Calculations on an As dangling bond backed by one each of Al, Ga and In, with an O atom added, near the interface of Al2O3 on As-terminated In0.5Ga0.5As(001) (in In0.5Ga0.5As, 0.8 Å from the lower As-terminated In0.5Ga0.5As(001)/Al2O3 interface (no. 2)) with HSE06 (remark: one site in one model; one charge is only metastable; a lower structure may be missing; the passivant also bonds to other atoms; this method missed its lab check) yield a transition level above valence band of In0.5Ga0.5As (+1/0) of 0.55 eV.